r2SCAN+rVV10 gives orthorhombic ScSCl (Pmmn) a ΔH_f of -2.35 eV/atom.
HSE06 hybrid DFT predicts that tetragonal LiYO2 has a computed E_g^dir of 5.95 eV and a computed energy gap including spin-orbit interaction of 5.90 eV.
HSEsol predicts that Mg15AlTe8Se8 (Cm) has a computed band-gap energy of 1.39 eV.
r2SCAN meta-GGA predicts that the (130) facet of tetragonal UCr4C4 (I4/m) (remark: on (130), N next to U, H to C and U) has a r2SCAN activation energy for dissociation of adsorbed NH3 of 0.88 eV and a NH3 dissociation TS energy (r2SCAN) of -0.16 eV.
r2SCAN+U, at the excited state's structure predicts that grossular (Ca3Al2Si3O12) has an energy gap from the Ce³⁺ 5d level up to the bottom of the conduction band of 1.66 eV.
r2SCAN meta-GGA predicts that the (001) facet of tetragonal Ba4Zn2O (P4/mmm) (remark: on the BaO side of (001), N next to Ba, H to Ba and O) has a r2SCAN activation energy for dissociation of adsorbed NH3 of 0.26 eV and a NH3 dissociation TS energy (r2SCAN) of -0.31 eV.
r2SCAN+D4 gives monoclinic BiPtTe (P2_1/m) a net spin moment of 0.00 μB per atom.
r2SCAN+rVV10 predicts that cubic Sr3LaAsSe3 (I-43m) has a modulus of rigidity (G) of 33 GPa and a Young's modulus of 82 GPa.
r2SCAN meta-GGA predicts that the (001) facet of orthorhombic BaPd2Sn (Pnma) has a vacuum work function of 3.50 eV.
r2SCAN meta-GGA predicts that the (110) surface of SrScHf2N4 (Imma) has a surface formation energy of 0.95 J m⁻².
r2SCAN meta-GGA predicts that orthorhombic NbMoFeCoSi2 (Pmn2_1) has a maximum on-site magnetic moment of 1.82 μB, a net magnetization of 0.00 T and an abs((N_↑ − N_↓)/(N_↑ + N_↓)) at E_F of 0.00 %.
r2SCAN meta-GGA predicts that O at infinite dilution in rhombohedral ScHf2N (R3m) has a heat of solution of oxygen on the nitrogen sublattice of -7.52 eV, an enthalpy of solution of O substituting for N at the solubility limit of -0.51 eV and a volume change per O atom substituting for N of -2.0 Å3.
r2SCAN meta-GGA gives Sc4Ti3N5 (P63/mmc) a ΔH_f of -1.76 eV/atom.
the study of doping limits (r2SCAN+rVV10, against HSE06's band edges) predicts that In3AsS3 (R-3m) has an E_pin(p-type) − E_VBM of 1.12 eV and an n-type doping limit below the conduction band minimum of -1.05 eV.
r2SCANh gives orthorhombic Fe4Sb2O9 (Pbam) a ΔH_f of -1.68 eV/atom.
r2SCAN meta-GGA predicts that orthorhombic RaAg2SnS4 (Ama2) (remark: another defect is cheaper) has a lowest E_f (antisite pair) of 2.36 eV.
r2SCAN+rVV10 gives monoclinic ordered Bi2Se2.5S0.5 (Cm) (treated as non-magnetic) a computed band-gap energy of 0.46 eV.
r2SCAN+U predicts that triclinic Ca2Cu6Pt7AuO24 (P-1) (remark: the magnetic order is undecided) has a maximum on-site magnetic moment of 0.74 μB, an abs((N_↑ − N_↓)/(N_↑ + N_↓)) at E_F of 84 % and a ferromagnetic stabilization energy relative to the lowest competing magnetic order of -2 meV per magnetic atom.
HSE06 hybrid DFT predicts that tetragonal Ba3CaH2S3 (P4/mmm) has a computed E_g^dir of 3.18 eV and a computed energy gap including spin-orbit interaction of 3.12 eV.
r2SCAN meta-GGA gives orthorhombic TiCuGaGe (Pmmm) a mass density of 7.33 g/cc, a decomposition energy ΔE_d (compound minus competing phases) of 74 meV per atom, a cohesive energy of 4.14 eV/atom and a density of states at the Fermi energy of 0.35 per eV per atom.
a fit to the RPA's screening (on r2SCAN's bands) gives LiMgAlO3 (P3112) an inverse range of the dielectric screening of 1.48 Å⁻¹.
r2SCAN meta-GGA gives Ti5CuAl3 (P63/mcm) a volume of 16.0 Å3/atom.
r2SCAN+rVV10 gives tetragonal Li2Mg5Ti3O5N3F2 (P4/mmm) a ΔH_f of -2.73 eV/atom.
r2SCAN+rVV10 predicts that the (001) surface of Ge4Se7F2 (C2) has a semilocal EA of 5.36 eV and an ionization potential (semilocal DFT) of 7.26 eV.
r2SCAN+rVV10 predicts that monoclinic AuSc15Ge8Se32 (C2/m) has a ΔH_f of -1.29 eV/atom.
HSE06 hybrid DFT predicts that monoclinic BeAs2O6 (C2) has a computed band-gap energy of 5.25 eV.
HSE06 hybrid DFT predicts that tetragonal Ba4SiTe2 (I-42d) has a computed E_g^dir of 1.02 eV and a computed energy gap including spin-orbit interaction of 1.00 eV.
HSE06 hybrid DFT gives Cs6Cu12ScTi2Mo2ReTe8Se12S4 (Pm) a computed band-gap energy of 0.49 eV.
G0W0 from r2SCAN (with r2SCAN's spin-orbit coupling added) gives trigonal AsS3 (P321) a computed smallest direct gap from G0W0 with spin-orbit coupling of 3.79 eV and a computed E_g,dir − E_g (G0W0+SOC) of 0.41 eV.
r2SCAN meta-GGA gives hexagonal HoRhBi (P-62m) (remark: 4f moments left out) a net spin moment of 0.00 μB per atom.
HSE06 hybrid DFT predicts that wurtsalt ZnZrN2 has a computed band-gap energy of 3.25 eV.
r2SCAN meta-GGA gives the (100) surface of PbHg10Ge4Te20 (I-4) a surface formation energy of 0.24 J m⁻².